PBEsol (partly with r2SCAN force constants) + T-matrix predicts that the manganese interstitial (Mn_i) in 3C-SiC (charge +2, 5 unpaired electrons) (remark: not checked against measurements; the defect's scattering is probably a little low; a charged defect's resonance can depend on the cell's size; leaves out scattering by the defect's spin or reorientation) has a frequency of the lowest phonon-scattering resonance, sharp or broad, determined from scattering phase shifts of 6.7 THz.